| compound | symmetry | case | method | remark | result |
|---|---|---|---|---|---|
| gas-phase dissociative electron attachment e⁻ + Ni(OH)(dmap) → Ni(OH)⁻ + dmap | - | dmap: 1-dimethylamino-2-propoxo | ωB97M-V//ωB97X-D3(BJ) | not checked against measurements; a ground state's spin is unsure | thermochemical threshold energy at 0 K 3.46 eV |
| zinc and zirconium co-doped AlN, hexagonal BN-like polymorph with planarity enforced, 16.7% and 16.7% of cation sites respectively | - | wz (0001) in-plane lattice, ε∥ = -1%, 1 SQS, Al32Zn8Zr8N48 | r2SCAN | not checked against measurements | energy relative to the wurtzite film 378.9 meV per formula unit |
| vacancy-compensated Sc-doped Pca2₁ HfO2, Sc on 6.25% of cation sites and vacancies on 1.56% of O sites | - | uniform cation-plane-crossing switching path through Pbcm (oxygen crosses), (001) film, ε_biax = +1%, one quasirandom Hf30Sc2O63 cell | r2SCAN+rVV10 | this method missed its lab check; real films switch at far lower fields | intrinsic coercive field from the path's steepest slope (forward) 18.1 MV/cm; intrinsic coercive field from the path's steepest slope (backward) 17.9 MV/cm |
| β-Si3N4(0001) functionalized with NH2 at 6.0/nm² and NH at 6.0/nm² | - | band of the N-H stretch of hydrogen-bonded NH bonded to two Si (one mode per cell) at the reacting site after the step N-HfCl(NH2)2* + NH3 → N-Hf(NH2)3* + HCl (earlier: HfCl4 binds at N-H and loses Cl as HCl, then NH3 replaces the grafted group's Cl with NH2, releasing HCl (twice)), in-plane cell area of 1.5 nm² | r2SCAN+rVV10 | such values missed their lab check in r2SCAN+rVV10; the product may have lower forms | harmonic wavenumber 3406 cm-1; harmonic wavenumber with D in place of H 2490 cm-1 |
| reaction Ru(chd)(CO)3* → Ru(chd)(CO)2* + CO* on Ru(0001) precovered with 3.8 CO per nm² | - | 1.59 nm² cell, chd: 1,3-cyclohexadiene | harmonic transition-state theory on RPBE//rev-vdW-DF2 | may be too fast, as any rise to the separated fragments isn't counted | log10 of the forward rate constant in s⁻¹ (200 °C) 12.9; log10 of the forward rate constant in s⁻¹ (300 °C) 13.1; log10 of the forward rate constant in s⁻¹ (400 °C) 13.1; log10 of the reaction probability per collision from the gas (300 °C, if the layer doesn't block it) -0.9 |
| InGaZnO4 with an amorphous structure | - | hydroxyl's H at interstitial H (charge -1; with two electrons trapped on metals) | HSE06 on r2SCAN geometries | such values missed their lab check, which had only other elements; a learned potential made the glass; some sites may ionize in a larger cell; some sites aren't minima in HSE06; most sites include a lasting rearrangement of the glass; most sites are probably less stable than at charge +1 | size of the quadrupole coupling C_Q of ²H (mean over 64 sites) 0.243 MHz; size of the quadrupole coupling C_Q of ²H (lowest of 64 sites) 0.149 MHz; size of the quadrupole coupling C_Q of ²H (highest of 64 sites) 0.308 MHz; scatter (1σ) of the size of the quadrupole coupling C_Q of ²H (over 64 sites) 0.039 MHz; size of the quadrupole coupling C_Q of ²H (mean over the 5 sites where its O is bonded to 2 Ga) 0.234 MHz |
| monoclinic ZrO2 | P21/c | Mg on Zr's site next to a vacancy of O, charge -1, spin 1/2, on the O site with 3 Zr at a mean 2.09 Å, about C1 symmetry, nucleus: Zr with 7 O at 2.06 to 2.27 Å, 3.4 Å from the atom with the most spin | DD-PBE0 on HSE06 geometries | not checked against measurements | quadrupole coupling eQVzz/h of ⁹¹Zr -25.6 MHz |
| the reaction CH3CH2CH2C* → CH3CH2CHC* + H* on Al-terminated Ni2Al3(10-11) | - | - | rev-vdW-DF2 | this method missed its lab check | activation barrier from the adsorbed reactant 1.10 eV |